Simulation summary

* gas-phase dissociation Mo(NtBu)2H2⁻ → Mo(NtBu)2H⁻ + H: ωB97M-V//ωB97X-D3(BJ) (remark: not checked against measurements; a ground state's spin is unsure) reaction energy for dissociation at 0 K 3.06 eV
* beta-Si3N4, Ti_i center, charge +1, spin 3/2, about S6 symmetry, nucleus: Ti with 6 N at 2.43 Å, part of the defect and with the most spin: DD-PBE0 on HSE06 geometries site spin magnetisation (Voronoi-cell integration) 2.379 electrons
* amorphous InGaZnO4 of low density (5.53 g/cm³), O atom (neighbours In at 2.03 Å (which has 6 O), In at 2.04 Å (5 O), In at 2.19 Å (5 O)), defect-free, quenched sample 4, 1 eV broadening, energy scale calibrated to ZnO's measured peak: LAK with a full core hole on r2SCAN geometries (remark: such values missed their lab check; a learned potential made the glass) position of the 5th of 5 absorption peaks at the O K edge 545.3 eV
* clean anatase TiO2 (101) slab, etch step *Ti + *OH + HF(g) → *Ti-F + H2O(g) (HF turning OH into H2O; once the site has reacted with 1 HF), surface unit cell of 1.16 nm²: transition-state theory on rev-vdW-DF2//r2SCAN+rVV10 (remark: not checked against measurements; the barrier may be largely the molecule's release from another site; the products lie above the transition state) log10 r (r in s⁻¹ per free site) from the gas phase at 1 Torr, 600 °C 4.1, base-10 logarithm of the forward rate constant in s⁻¹ at 25 °C, with the adsorbed state as the initial state 7.3, base-10 logarithm of the forward rate constant in s⁻¹ at 250 °C, with the adsorbed state as the initial state 9.7, base-10 logarithm of the forward rate constant in s⁻¹ at 600 °C, with the adsorbed state as the initial state 11.1
* Dy2O3 (Ia-3), C on O's site, with the pure elements as reservoirs: HSE06 (remark: the guest's 4f shell is frozen; not checked against measurements) E_form (EF at midgap) 8.65 eV, favored charge state for the Fermi level at the gap center 2 e, formation energy in the +4 charge state with the Fermi level at the valence band maximum -1.95 eV, formation energy in the +3 charge state with the Fermi level at the valence band maximum 0.57 eV, formation energy in the +2 charge state with the Fermi level at the valence band maximum 3.18 eV, formation energy in the +1 charge state with the Fermi level at the valence band maximum 6.22 eV
* baddeleyite-type HfO2, Au_Hf center, M_tot = 1 μ_B at q = -2, M_tot = 0 μ_B at q = -3: r2SCAN (remark: it has rearranged away from the named sites; the host also self-traps holes; such energies were too low in their lab check) vertical emission energy for recombination of a valence band hole with the defect in charge state -3 0.89 eV, vertical excitation energy from the VBM to the defect level, initial charge state -2 4.37 eV
* wurtzite AlN (P63mc, #186), Ta_i center, defect charge of +5: r2SCAN + T-matrix (remark: not checked against measurements; the defect's scattering is probably a little low; a weak resonance can come from the cell's size) phonon-scattering resonance frequency f_res 2.7 THz
* first intermediate in the aqueous cleavage of the Si-N bond of Si(OH)3-NH2 (a cluster model of silicon nitride) by NH2OH (by its O), 3 further explicit waters, etchant at 1 mol/L, associative path; at this point: adduct: B3LYP-D4/C-PCM Si–N(leaving group) distance 1.967 Å
* LiCaGe2 (Pnma), r2SCAN structure, axes b < a < c: r2SCAN average Fermi velocity 4.62 ×10⁵ m/s
* alpha-quartz SiO2, (Mg_Si–N_O) defect complex, charge +1, C1 symmetry, atom: the defect's N, with 1 O and 1 Si as neighbours: r2SCAN valence angle ∠(O–N–Si) 138 °
* F-doped anatase TiO2 with 4 F substituting for O and 1 titanium vacancy per 16 formula units, most stable configuration found, fully relaxed cell, C2 symmetry, ideal anatase axes with a ≤ b: PBEsol on r2SCAN+rVV10 geometries (remark: not checked against measurements) mean Born dynamical charge of titanium in the a direction 6.21 e, mean Born effective charge Z*bb of Ti 6.21 e, mean titanium Born dynamical charge along c 5.56 e, mean Born dynamical charge of oxygen in the a direction -3.07 e, mean Born effective charge Z*bb of O -3.07 e, mean oxygen Born dynamical charge along c -2.79 e
* Rb + Ag system (two neutral atoms in free space), lowest electronic state located, positive if the negative end points away from Ag: scalar-relativistic r2SCAN μ at 0.7 Å separation -4.47 D, μ at 0.8 Å separation -3.24 D, μ at 0.9 Å separation -3.08 D, μ at 1 Å separation -3.56 D, μ at 1.1 Å separation -4.14 D, μ at 1.2 Å separation -4.69 D